Computed values

Crystal & Symmetry & Functional & Volume [Å³/atom] \\
\hline
C$_{24}$H$_{24}$N$_2$O$_2$ & P$\bar{1}$, no. 2 & r2SCAN+rVV10 & 9 \\